Simulation summary

When the reaction Ta(CH3O)4(NH2)* → Ta(CH3O)3(NH2)* + CH3O* on N-terminated ε-TaN(10-11) is calculated with RPBE//rev-vdW-DF2 (remark: a bond is so stretched that an adsorbate may be little more than its pieces; the top lies below the separated reactants or products), the activation barrier from the adsorbed reactant is -0.06 eV.
We ran LAK on r2SCAN geometries on an O atom (bonded to 2 Ga and 1 Zn; 2.72 Å from the defect) at an O vacancy (charge 0; the missing O was bonded to 1 Ga and 3 Zn; nearest metals Zn at 1.6 Å, Ga at 1.7 Å, Zn at 2.3 Å, Zn at 2.5 Å and In at 3.2 Å) in amorphous indium gallium zinc oxide with an atomic ratio of In:Ga:Zn = 3:2:1 (remark: such values missed their lab check; a learned potential made the glass) and found that its quadrupole coupling C_Q of ¹⁷O is 4.66 MHz.